Calculated properties

CdI2-type HfS2, substitutional Ge on the Hf site by r2SCAN+rVV10 with HSE06 band edges -> lower end of the stable charge-state range -2 e
loss of one H atom from adsorbed CH3CCHCCH2 to the Al/Ir-terminated IrAl(110) surface, leaving CH3CCHCCH* and H* by rev-vdW-DF2 (remark: this method missed its lab check) -> forward activation barrier from the adsorbed reactant 0.48 eV
amorphous InGaZnO4 quenched at 270 K/ps, O atom (bonded to 2 In and 2 Zn; 3.23 Å from the defect) at an O vacancy (charge 0; the missing O was bonded to 1 Ga and 2 Zn; nearest metals Ga at 1.5 Å, Zn at 1.7 Å, Zn at 1.9 Å, Ga at 2.7 Å and Ga at 2.7 Å) by LAK on r2SCAN geometries (remark: such values missed their lab check; a learned potential made the glass; includes a lasting rearrangement of the glass) -> ¹⁷O C_Q 2.81 MHz
β-Si3N4 (space group P63/m), H on N's site, 2c (on the threefold axis) N site, charge +2 by HSE (remark: its small supercell probably lowers the symmetry; rough, as a distortion around the defect is nearly unstable) -> radial force constant of the shortest H–Si pair -0.6 eV/Å², H–Si stretching force constant for the 2nd nearest Si atom -1.0 eV/Å², k_stretch(H–Si) for the 3rd nearest Si -0.8 eV/Å²
SiO2 in the α-cristobalite phase with 4.9 Cl atoms per nm² on its (101) facet, recoil ejection of Cl from the surface, kick along the outward normal to the Cl atom, which has 1 Cl-Si bond to the surface and is outermost, 1.63 nm² cell at 0 K, one trajectory after a recoil of 5.918 eV by r2SCAN molecular dynamics -> Cl rise (t = 9.56 fs) 0.52 angstrom, Cl rise (t = 21.3 fs) 1.05 angstrom, Cl rise (t = 36.59 fs) 1.57 angstrom, Cl rise (t = 54.59 fs) 2.01 angstrom, Cl rise (t = 84.59 fs) 2.54 angstrom
fluorinated (0001)-oriented alpha-phase Al2O3, fluorine areal density 15.3×10¹⁴ cm⁻², reaction Al* + 3 F* + 2 Al(CH3)3(g) → Al vacancy + 3 AlF(CH3)2(g) at a top Al atom (originally bonded to 3 O and 3 F), 1.37 nm² cell by RPBE//r2SCAN+rVV10 (remark: r2SCAN+rVV10 missed its lab check on which materials etch) -> overall reaction energy, normalized per atom removed 1.87 eV
polar orthorhombic (Pca21) HfO2, (011) film at 0% biaxial strain, uniform polarization reversal with the polar and spacer layers swapping roles by r2SCAN+rVV10 (remark: not checked against measurements) -> polarization switching barrier 87.6 meV per formula unit, ferroelectric polarization Ps along c, half of the total reversal 2P_s 53.9 μC/cm2, spontaneous polarization along the film normal 38.0 μC/cm2
Mo(110) surface covered by half a monolayer of oxygen on triply coordinated sites in a (2×1) pattern, reaction RuO4 → RuO3* + O*, 1.12 nm² cell by rev-vdW-DF2//r2SCAN+rVV10 (remark: not checked against measurements; other bonds change too) -> ΔE_rxn (separated reactants → adsorbed products) -6.06 eV
strained Si0.5Ge0.5(001)-(2×1):H, lattice-matched in plane to Si (−2.0%), with the reaction site excluded from the H coverage, reaction Si2H6(g) → SiH3* + SiH3* (dissociative adsorption) at the two atoms of one dimer (bare Si and bare Si), 2.36 nm² cell by ωB97M-V//r2SCAN+rVV10 (remark: not checked against measurements; one random arrangement of the alloy) -> adsorption energy before reaction (negative if bound) -0.57 eV, reaction energy ΔE, separated reactants → product -2.76 eV
ZrO2:(Ga,Nb) in the polar Pca2₁ phase, on 6.25% and 6.25% of cation sites respectively, stress-free, one quasi-random Zr28Ga2Nb2O64 cell, single domain, axis 1 the long one and 3 along the polarization as counted from fluorite by r2SCAN+rVV10 (remark: not checked against measurements) -> piezoelectric charge constant d33 -2.4 pm/V, piezoelectric charge constant d31 -5.8 pm/V, piezoelectric charge constant d32 -3.5 pm/V, piezoelectric charge constant d15 -4.8 pm/V, piezoelectric charge constant d24 11.5 pm/V, effective d33,f of a film clamped by its substrate, along c -5.00 pm/V
adsorbed HI on the Si-terminated (011) facet of PtSi (axes chosen so that b < a < c) by r2SCAN+rVV10//rev-vdW-DF2 (remark: the same calculation in rev-vdW-DF2 missed its lab check on binding energies; some starts fell apart, so it may be short-lived) -> harmonic-oscillator adsorption free energy at 10 Pa, 200 °C 0.72 eV, harmonic-oscillator adsorption free energy at 10 Pa, 300 °C 0.92 eV, harmonic-oscillator adsorption free energy at 10 Pa, 400 °C 1.12 eV
second intermediate in the aqueous cleavage of the Si-C bond of Si(OH)3-CH2SiH3 (a cluster model of SiC or SiCO) by H3PO4, 3 further explicit waters, etchant at 1 mol/L, dissociative path; at this point: with the bond broken and nothing in its place by B3LYP-D4/C-PCM -> r(Si–C_leaving) 4.202 angstrom
gas-phase dissociative ionization e⁻ + AlCl2(OPh) → AlCl(OPh)⁺ + Cl + 2 e⁻ by r2SCAN-D4//ωB97X-D3(BJ) (remark: not checked against measurements) -> thermochemical reaction threshold ΔE(0 K) 12.49 eV
cluster of 3 Co atoms on the 2×1-reconstructed Si(100) surface with one F adsorbed on each dimer atom, lowest form found, including any reaction with the surface by r2SCAN+rVV10 (remark: this method missed its lab check; an atom lies within the surface; it reacts with the surface, and a lower structure may well be missing) -> energy per atom to break the cluster up completely into isolated adatoms on the surface -0.12 eV, average energy per atom needed to remove all atoms of the cluster from the surface to vacuum as free atoms 3.67 eV
4-layer stack of BN in Ab Ca Ab Bc stacking, sites lettered from the bottom, anions in capitals by DFT-LDA (remark: not checked against measurements) -> vdW gap d_vdW between layers 1 and 2 from the bottom (atomic plane to atomic plane) 3.225 angstrom, vdW gap d_vdW between layers 2 and 3 from the bottom (atomic plane to atomic plane) 3.230 angstrom, vdW gap d_vdW between layers 3 and 4 from the bottom (atomic plane to atomic plane) 3.229 angstrom
reaction Ru(EtCp)(dmpd)(g) + 2 CH3OH(g) → Ru(s) + 7 C2H4(g) + 2 CO(g), dmpd: 2,4-dimethylpentadienyl by ωB97M-V with measured sublimation enthalpies (remark: this method missed its lab check) -> reaction enthalpy at 298 K 4.14 eV
Ba-substituted perovskite SrTiO3 (3 Ba on Sr sites per 4 formula units), lowest arrangement found, (110) film at 0% biaxial strain, space group Pm, pseudocubic axes a ≤ b by DFT-LDA (remark: not checked against measurements; for one orientation of the dopants) -> lattice parameter along the a axis 3.926 angstrom, b 3.926 angstrom, unit-cell edge length c 3.925 angstrom, cell volume per formula unit 60.48 Å3, mean angle subtended at a shared anion by adjacent octahedral cations 174.9 °, largest departure of a unit-cell angle from 90° 0.1 °
amorphous Ga-Zn oxide (Ga:Zn = 5:1), 12 O atoms (those within 4 Å of the defect) at an O vacancy (charge +2; the missing O was bonded to 3 Ga; nearest metals Ga at 2.3 Å, Ga at 2.3 Å, Ga at 2.6 Å, Ga at 2.8 Å and Ga at 3.5 Å) by r²SCAN (remark: not checked against measurements; a learned potential made the glass; without the cell's charged background, about 0.2 eV higher per unit of positive charge) -> mean initial-state ΔEB(O 1s) relative to the same atoms with no defect -0.06 eV
aqueous oxidation of the Ge-Ge bond of Ge(SiH3)2(OH)-GeH3 (a cluster model of SiGe) by peracetic acid, 3 further explicit waters, etchant at 1 mol/L, one-step oxidation by B3LYP-D4/C-PCM (remark: this method missed its lab check; B3LYP-D4 and ωB97M-V disagree, so the saddle may be misplaced; ωB97M-V's barriers for Ge and SiGe are far above those from measured etch rates) -> Gibbs free energy rise ΔG (25 °C, between the two barrier-defining points of ωB97M-V) 100.2 kJ mol⁻¹
Rh(CH2CHCHCH2)Cp adsorbed on Rh(211) by rev-vdW-DF2 (remark: this method missed its lab check) -> formation energy (against Rh(CH2CHCHCH2)Cp(g)) -3.84 eV, energy of formation from Rh(s), CH4(g) and H2(g) 7.05 eV
Nb5Ni4P4 (space group I4/m, No. 87), r2SCAN structure by r2SCAN + spin-orbit coupling + Boltzmann transport with a constant relaxation time (remark: the same calculation in r2SCAN missed its lab check on Hall coefficients for a constant mean free path; a component's sign depends on the scattering that is assumed) -> ordinary low-field Hall coefficient RH for B ∥ a at 295 K (negative for electrons) 0.463 ×10⁻¹⁰ m³/C, low-field ordinary RH (295 K, H ∥ c) -1.19 ×10⁻¹⁰ m³/C, ordinary Hall effect (OHE) coefficient averaged over orientations at 295 K (weak field, negative for electrons) -0.086 ×10⁻¹⁰ m³/C
InP (space group F-43m, No. 216), magnesium on an indium site at a coherent twin boundary (CTB) on (111), a rotation twin, charge -1 by PBEsol on rescaled r2SCAN geometries (VASP) (remark: not checked against measurements; uncertain by about 0.005 eV from the potential step across the fault) -> dopant segregation energy at the site closest to the fault plane, taken from the side of the polar fault with the lower dopant energy, negative values meaning segregation is favored 0.000 eV, minimum segregation energy over sites near the planar fault, for the side of the polar fault on which the defect has the lower energy, negative if bound to the fault -0.002 eV
Al vacancy on Al/Lu-terminated C15 Al2Lu(110), ideal cut, lowest-energy termination by r²SCAN (remark: this method missed its lab check on pure metals' adatoms; its lowest form is Al vacancy plus Al on Lu's site plus Lu on Al's site; a lower path may exist; uses lower magnetic states in which it wasn't relaxed; a lower electronic state may exist; this ideal face wouldn't be stable in equilibrium) -> Em (⊥ [-110]) 2.41 eV, diffusion activation energy Q = E_f + Em across [-110], stoichiometric crystal at 300 °C 3.19 eV, migration barrier across [-110] relative to the lowest metastable state on the path 2.32 eV
amorphous Si36N22C28H54 (SiCN:H, [H] = 39 at.%), reaction Si-C + H2 → Si-H + H-C of one molecule with one Si-C bond, at one 1.92 Å bond picked for a low transition state, with the attacked Si bonded to 2 N and 2 C, and the leaving C to 1 H and 3 Si at angles of 93°, 102° and 146° to the bond by PBE0-D3(BJ) on r2SCAN+rVV10 geometries (remark: the glass is a bond-switching model) -> computed gamma-point energy gap of the simulation cell before exposure to the molecule 5.49 eV, computed Γ–Γ gap of the periodic cell at the reactant-complex geometry 5.59 eV, computed transition-state band gap at Γ 5.41 eV, computed cell bandgap at the Γ point after the reaction 5.45 eV